{"formula": "gas-phase conversion of Sn(CH₃)₄ to Sn(CH₃S)(CH₃)₃ via protonolysis by CH₃SH with release of CH₄", "xc": "CCSD(T)//ωB97X-D3(BJ)", "reaction enthalpy at 298 K [kJ/mol]": -82.1}
{"formula": "the gas-phase ligand exchange RhF6 + SiH2I2 → RhF5I + SiH2FI", "xc": "PBE0-D3(BJ)//ωB97X-D3(BJ)", "remark": "not checked against measurements; spin-contaminated; a ground state's spin is unsure", "reaction enthalpy at 298 K [kJ/mol]": -195.9}
{"formula": "gas-phase abstraction Mo((CH3)3CN)2Cl2 + SiH3 → Mo((CH3)3CN)2Cl + SiH3Cl", "xc": "PBE0-D3(BJ)//ωB97X-D3(BJ)", "remark": "the same calculation in ωB97M-V missed its lab check on transition metals' reaction enthalpies", "reaction enthalpy at 298 K [kJ/mol]": -35.8}
{"formula": "the gas-phase abstraction Ru(C2H5)Cp(CO)2 + Br → Ru(CH3CH)Cp(CO)2 + HBr", "xc": "PBE0-D3(BJ)//ωB97X-D3(BJ)", "remark": "the same calculation in ωB97M-V missed its lab check on transition metals' reaction enthalpies", "reaction enthalpy at 298 K [kJ/mol]": 30.7}
{"formula": "metathesis reaction WO₂(CH₃)Cl + Al(CH₃)₃ → WO₂(CH₃)₂ + Al(CH₃)₂Cl in the gas phase", "xc": "CCSD(T)//ωB97X-D3(BJ)", "remark": "not checked against measurements", "reaction enthalpy at 298 K [kJ/mol]": -33.5}
{"formula": "gas-phase silylation Ir(Me-amd)(CO)2 + Si2H6 → Ir(SiH3)(CO)2 + SiH3N(C(CH3)(NCH3))(CH3)", "case": "Me-amd: N,N'-dimethylacetamidinate", "xc": "r2SCAN-D4//ωB97X-D3(BJ)", "remark": "not checked against measurements", "reaction enthalpy at 298 K [kJ/mol]": 70.9}
{"formula": "the gas-phase ligand exchange RhCl3 + GeH4 → RhHCl2 + GeH3Cl", "xc": "ωB97M-V//ωB97X-D3(BJ)", "remark": "not checked against measurements; a ground state's spin is unsure", "reaction enthalpy at 298 K [kJ/mol]": -88.7, "Gibbs energy of reaction at 100 °C and 1 bar [kJ/mol]": -100.4, "Gibbs energy of reaction at 200 °C and 1 bar [kJ/mol]": -103.8, "Gibbs energy of reaction at 300 °C and 1 bar [kJ/mol]": -107.2, "Gibbs energy of reaction at 400 °C and 1 bar [kJ/mol]": -110.6}
{"formula": "gas-phase conversion of ZrHF₃ to ZrH₂F₂ via protonolysis by H₂ with release of HF", "xc": "CCSD(T)//ωB97X-D3(BJ)", "remark": "the same calculation in ωB97M-V missed its lab check on transition metals' reaction enthalpies", "reaction enthalpy at 298 K [kJ/mol]": 221.4}